First-principles data

Q: What does DFT-r2SCAN give for the (11-20) surface of trigonal AlLaSi2 (P-3m1) (10.4 Å thick film)?
A: The surface energy is 1.0 J/m².

Task: estimate the BLYP result for the (100) surface of tetragonal Cu2La4O (I4/mmm) (9.8 Å thick film) (remark: doubtful: it includes the strain energy of another functional's geometry).
Answer: surface energy 0.8 J/m²

Q: What does HISS give for the (100) surface of Rh3GeBi2 (Cmc21) (17.4 Å film) (remark: doubtful: it includes the strain energy of another functional's geometry)?
A: The surface energy is 0.9 J/m².

Q: What does DFT-PBEsol give for the (11-20) surface of rhombohedral BiSnNi (R-3m) (6.4 Å thick film)?
A: The surface energy is 0.8 J/m².

Task: estimate the OFR2 result for the (10-10) surface of hexagonal Sn2Pd6Si (P-62m) (6.0 Å thick film) (remark: doubtful: it includes the strain energy of another functional's geometry).
Answer: surface energy 1.3 J/m²

Q: What does SCAN+rVV10 give for the (10-10) surface of Mg2RhSi (P63/mmc) (10.8 Å film) (remark: doubtful: it includes the strain energy of another functional's geometry)?
A: The surface energy is 1.9 J/m².

Q: What does BEEF-vdW give for the (100) surface of Nb8Ni (I4/mmm) (19.1 Å film) (remark: doubtful: it includes the strain energy of another functional's geometry)?
A: The surface energy is 2.6 J/m².

Q: What does DFT-PBEsol give for the (11-20) surface of RbNaHg2Br6 (R-3) (10.7 Å film) (remark: doubtful: the cells may differ in a second way, such as a distortion that only some of them made, so their differences needn't come from the stated change)?
A: The surface energy is 0.1 J/m².